Computed values

We ran r²SCAN on Fe$_{4}$CoGa (Cm, No. 8) (remark: doubtful: the cell and its end members may not have kept one structure) and found that its alloy formation enthalpy from the C2/m parent compounds Co$_{5}$Ga and Fe$_{5}$Ga is -60.86 meV atom⁻¹.
When a neutral vacant O site in Ba$_{2}$SnTiO$_{6}$ (Fm$\bar{3}$m, No. 225) (40-atom cell, from the pure elements) is calculated with r²SCAN, the defect formation enthalpy ΔH$_{f}$ is 4.50 eV.